Calculated properties

Cl-capped Si(100)-(2×1) dimer surface, one Cl per dimer atom, after F substitution of 0.8 Cl per square nanometre, 1.18 nm² surface cell / r²SCAN+rVV10 (remark: from a provisional projection) / avg. ICOHP (Si–Si back bonds, intact), before modification, surface Si binding 1 added F: -5.29 eV / mean ICOHP per intact Si–Si back bond in the modified surface, surface Si carrying 1 added F: -5.44 eV